First-principles data

BaAgTeF (P4/nmm), electrons; HSE06 + spin-orbit coupling; Seebeck coefficient at 900 K (doping 1e+18 per cm³) -509 μV/K; Seebeck coefficient at 900 K (doping 1e+19 per cm³) -316 μV/K; Seebeck coefficient at 900 K (doping 1e+20 per cm³) -160 μV/K; Seebeck coefficient at 900 K (doping 1e+21 per cm³) -96 μV/K